Simulation summary

Calculations on a surface Zn atom (bonded to 3 O, and to N of the adsorbate; 0.1 Å above the adsorbate-free surface's top heavy atom) beside the adsorbed product of the step SiH3* → SiH2* + H* (earlier: SiH3(NiPr2) dissociates at its bond to NiPr2) on unfunctionalized (10-10) face of ZnO in the wurtzite structure (surface concentration Γ = 0.75 nm⁻²) with PBEsol ΔSCF on r2SCAN+rVV10 geometries (remark: its lab check passed, but had no case like this; the product may have lower forms) yield a Zn 2p3/2 relative binding energy (substrate line set to zero) of -0.09 eV. Calculations on Os substituting for In (OsIn) in bixbyite diindium trioxide (charge +1, spin 1, on the In site with 6 O at a mean 2.18 Å, about Ci symmetry, nucleus: Os with 6 O at 1.99 to 2.05 Å, part of the defect and with the most spin) with r2SCAN on HSE06 geometries (remark: transition-metal guests' couplings missed their lab check; the orbital term is left out, and may be large; the isotropic part lacks core polarization; in a test radical the isotropic part was over 25% off the all-electron value) yield a dipolar hyperfine coupling constant T of ¹⁸⁹Os (A∥ = A_iso + 2T) of 32.2 MHz. Calculations on a C atom (in C6H16NSi; bonded to H, N and 2 C; C-N 1.51 Å, C-C 1.52 to 1.53 Å) of reacted SiH3(NiPr2) (split into C6H16NSi (on Ga and O) and H (on Ga)) on adsorbate-free β-Ga2O3(010) (surface concentration Γ = 0.73 nm⁻²) with r2SCAN on r2SCAN+rVV10 geometries (remark: the surface is metastable, as it has a lower form; other products may be lower) yield a Bader effective charge of carbon in the ground state of 0.30 e, a Bader charge on C in the core-hole state, including the charge of the hole of -0.77 e and a Bader electrons gained by the adsorbate upon core-hole creation (overestimates the charge transfer) of 0.18. Calculations on the band of the Si-O stretch of OH bonded to Si (mixed with the motion of the slab's own bonds; 2 modes per cell) at the reacting site after the step O-H* + Si(nPr)Cl3 → O-Si(nPr)Cl2* + HCl on hydroxylated α-cristobalite SiO2(101) (single silanols, 4.9 OH/nm²) (lateral cell size 1.6 nm²) with DFT (PBEsol) (remark: not checked against measurements; the product may have lower forms) yield an IR band intensity per simulation cell (electric field along the surface normal) of 42 km/mol. With LC-ωPBE-D3(BJ)/SMD//B3LYP-D4, we obtain for the OH⁻/N(CH3)4⁺-driven aqueous cleavage of the Si-N bond in the SiO_xN_y model cluster Si(OSiH3)3-NHSiH3 (3 additional explicit water molecules, 1 M preassociated etchant, associative pathway) (remark: this method missed its lab check; the change with temperature is unreliable; ωB97M-V's Si-N barriers are far below those from measured etch rates) a log10 of the pseudo-first-order Eyring rate constant per bond in s⁻¹ at 80 °C and 1 mol/L preassociated etchant of 5.1. Calculations on an ordered monolayer of the phosphonic acid C11H26NO3P (R-PO(OH)2 → RPO3H* + H*, R = 11-aminoundecyl, H* on a surface anion) on pristine (001) facet of monoclinic-phase WO3 with r2SCAN+rVV10 on rev-vdW-DF2 geometries (remark: not checked against measurements; a small difference, which magnifies errors; at one density or more, protons moved, so the layer isn't quite the equation's product) yield a reaction energy per additional molecule as coverage goes from 1.84 to 3.69 nm⁻² (negative if favourable) of -3.0 eV. With rev-vdW-DF2 with HSE06 band edges, we obtain for the Ru interstitial (Ru_i) in ordered Mg0.5Zn0.5Se (P-4m2) (ordered alloy, chemical potentials referenced to the elemental phases) (remark: a lower state may be missing; not checked against measurements) a defect formation energy with EF halfway between the VBM and CBM of 3.41 eV and a lowest-formation-energy charge state at midgap of 1 e. Calculations on a Zn atom (neighbours O at 1.96, 1.99, 2.04 and 2.18 Å; nearest metal Ga at 2.85 Å; 5.02 Å from the defect) at an O vacancy (charge +1; the missing O was bonded to 1 In and 2 Ga; nearest metals In at 1.4 Å, Ga at 2.0 Å, Ga at 2.4 Å, In at 3.3 Å and Zn at 3.5 Å) in amorphous In-Ga-Zn oxide (In:Ga:Zn = 2:3:1) with LAK on r2SCAN geometries (remark: not checked against measurements; a learned potential made the glass; the isotropic part lacks core polarization; this form is never the stable one in HSE06) yield an a_iso(⁶⁷Zn) of 6.1 MHz, a ⁶⁷Zn hyperfine principal value (smallest in magnitude) of 5.7 MHz, a ⁶⁷Zn hyperfine coupling Ayy (intermediate-magnitude principal value) of 5.8 MHz and a largest-magnitude principal value of the ⁶⁷Zn hyperfine tensor of 6.9 MHz. With HSE06 hybrid DFT, we obtain for the W interstitial (W_i) in ordered AlSb0.75As0.25 (P-43m) (atomically ordered alloy) (remark: a lower state may be missing; spin-orbit coupling matters here, and is left out; less sure for a partly filled d or f shell; this method missed its lab check) an ε(1+/2+) − Ev of 0.33 eV, an Ec − ε(1+/2+) of 1.09 eV, an ε(0/1+) − Ev of 0.76 eV and an Ec − ε(0/1+) of 0.66 eV. With RPBE//rev-vdW-DF2, we obtain for Rh(100): SiHOC(CF3)(CHC(CF3)(O))* -> SiOC(CF3)(CHC(CF3)(O))* + H* (remark: not checked against measurements) a ΔEr (each adsorbed species calculated separately) of -0.58 eV. Calculations on the Au interstitial (Au_i) in CuAu-I ordered In0.5Ga0.5As (P-4m2) (ordered alloy, at the energy minimum of the migration path) with r2SCAN meta-GGA (remark: a rival form or path lies close; not checked against measurements) yield a lowest eigenvalue of the elastic dipole tensor in charge state +1, with the Fermi level at the VBM (positive for lattice expansion) of 7.6 eV, an intermediate principal component of the defect elastic dipole in charge state +1, Fermi energy at the valence-band maximum, positive for a defect that expands the host of 13.9 eV and a P_max(q = +1, EF = E_VBM), largest eigenvalue of the elastic dipole tensor (positive = expansion) of 17.1 eV. With r2SCAN with semicore states, we obtain for an O atom (bonded to 3 In at 2.06 to 2.10 Å) in amorphous In-Ga-Zn oxide (In:Ga:Zn = 4:1:1) (defect-free, quenched sample 6) (remark: such values missed their lab check; a learned potential made the glass) a ¹⁷O quadrupolar coupling constant C_Q of 4.88 MHz. With rev-vdW-DF2 + harmonic transition-state theory, we obtain for near-surface diffusion of N deeper into Al/Ni-terminated NiAl(110) (5.7 at./nm² of adsorbed N (4 per simulation cell), weakest-bound atom migrating from the shallower (≤ 2.15 Å) to the deeper (2.15–4.3 Å) subsurface region, most stable site in each, others as surface spectators) (remark: not checked against measurements) a log₁₀(k/s⁻¹) at 200 °C of 12.3, a log₁₀(k/s⁻¹) at 300 °C of 12.4 and a log₁₀(k/s⁻¹) at 400 °C of 12.5. Calculations on an N atom (in C6H18N3Zr; bonded to 2 C and Zr, and to Hf of the surface; one of 2 alike) of the adsorbed product of the step Zr(NMe2)4 → Zr(NMe2)3* + NMe2* on bare monoclinic-phase HfO2 (-111) substrate (surface concentration Γ = 0.76 nm⁻²) with r2SCAN ΔSCF on r2SCAN+rVV10 geometries (remark: not checked against measurements; the product may have lower forms) yield a N 1s binding energy shift with respect to N bound to 2 C and one Zr in gas-phase TDMAZr of 0.45 eV, an initial-state ΔBE of N 1s (reference: N bonded to 2 C and Zr in Zr(NMe2)4 vapor) of 1.38 eV and a final-state (screening) part of the N 1s shift relative to N bonded to 2 C and Zr in gaseous Zr(NMe2)4 of -0.93 eV. Calculations on a Ga atom (with a share of the trapped electrons; neighbours O at 1.96, 2.00 and 2.15 Å; nearest metal In at 2.96 Å; 3.25 Å from the defect) at an O vacancy holding one H (charge -1; as H on metal; the missing O was bonded to 3 Ga; nearest metals Ga at 2.0 Å, Ga at 2.2 Å, Ga at 2.2 Å, Ga at 3.4 Å and In at 3.5 Å) in amorphous In-Ga-O with In:Ga = 1:5 with LAK on r2SCAN geometries (remark: such values missed their lab check; a learned potential made the glass; it may ionize in a larger cell; metals trap two of the electrons, and in HSE06 such forms are almost never as stable as charge +1) yield a C_Q(⁷¹Ga) of -26.9 MHz and an electric field gradient asymmetry parameter of 0.76. Calculations on an Al vacancy near the interface of Al2O3 on Al0.25Ga0.75N(0001) (3.4 Å into the Al0.25Ga0.75N from interface 1, the Ga face, (0001), of Al0.25Ga0.75N against Al2O3, at a site bonded to 4 N) with HSE06 hybrid DFT (remark: one site in one model; a broken-symmetry spin state) yield a spin-only total magnetic moment of the supercell, charge state +1 of 0.00 μB, a shortest N–N internuclear distance across the vacancy with defect charge q = +1 of 3.60 Å and a largest atomic Hirshfeld spin population, on N, charge state +1 of -0.80 μB. Calculations on a Zr atom (bonded to 4 O at 1.94 to 2.01 Å; 2.4 Å from the defect's centre; 1.1 Å into the amorphous ZrO2 from the interface) at an O vacancy (charge +2; 1.1 Å into the amorphous Al2O3 from the interface) in a stack of a-ZrO2-coated a-Al2O3 with HSE06 ΔSCF (remark: atoms' shifts narrowly missed their lab check; one small model of the interface) yield a Zr 3d binding energy shift with respect to the same atom without the defect of 0.62 eV. Calculations on CCHCHCHC* → CHCHCHC* + C* on aluminum/copper-terminated θ-CuAl2(101) with harmonic transition-state theory on r2SCAN+rVV10//rev-vdW-DF2 (remark: the same calculation in rev-vdW-DF2 missed its lab check on barriers; the surface itself rearranges) yield a log10 of the rate constant of the forward reaction in s⁻¹ at 200 °C of -1.5, a log10 of the rate constant of the forward reaction in s⁻¹ at 300 °C of 1.1, a log10 of the rate constant of the forward reaction in s⁻¹ at 400 °C of 2.9 and a 300 °C reverse rate constant per site at unit coverages, log10(k/s⁻¹) of 6.5. With PBEsol on r2SCAN geometries, we obtain for the Si primary knock-on atom (PKA) in disilicon dinitride oxide (Si2N2O) (sinoite structure, c < b < a, PKA bonded to 3 N and 1 O, 200-atom cell, 0 K, recoil along [0.4 -1 0.14], 32° from the nearest bond direction, impact parameter 0.5 Å to the Si atom 3.0 Å ahead, single trajectory at E_PKA = 56.3 eV) (remark: not checked against measurements) a highest potential energy of any trajectory frame, referenced to the ideal crystal of 40.62 eV. Calculations on an ordered monolayer of the amine C8H19N (R-NH2 → RNH2*, R = octyl) on bare tetragonal W2N(001), of the β-Mo2N type with rev-vdW-DF2 (remark: not checked against measurements; the uncoated surface has a lower, rebuilt form; a small difference, which magnifies errors) yield a reaction energy per additional molecule as coverage goes from 3.64 to 5.46 nm⁻² (negative if favourable) of -1.6 eV. With RPBE on rescaled r2SCAN geometries, we obtain for diffusion of interstitial C in Mo3Al (Pm-3n) (remark: not checked against measurements) an activation barrier for 3D migration neglecting zero-point vibrational energy of 0.60 eV and a 3D diffusion barrier with r2SCAN zero-point correction of 0.57 eV. Calculations on antipolar orthorhombic Pbca HfO2 with 3.12% uncompensated O vacancies on the O sites (epitaxially matched to polar-phase (111) at 0% in-plane biaxial strain, oriented to minimize its own energy, Hf32O62 cell) with r2SCAN meta-GGA (remark: not checked against measurements) yield a shortest pseudocubic lattice parameter of 5.014 Å, a middle pseudocubic lattice parameter of 5.043 Å and a longest pseudocubic lattice constant of 5.235 Å. Calculations on the reaction AlBrI3* → AlBrI2* + I* on Al-terminated D023-ZrAl3(110) with RPBE//rev-vdW-DF2 (remark: no saddle, as the path falls straight to the products) yield a maximum energy along the proposed reaction path, relative to the adsorbed reactant of 0.40 eV. Calculations on an O atom (bonded to 2 Ga and 1 Zn at 1.84 to 1.99 Å) in amorphous In-Ga-Zn oxide (In:Ga:Zn = 1:2:1) (defect-free, quenched sample 7) with r2SCAN with semicore states (remark: such values missed their lab check; a learned potential made the glass) yield a ¹⁷O quadrupolar coupling constant C_Q of 5.62 MHz.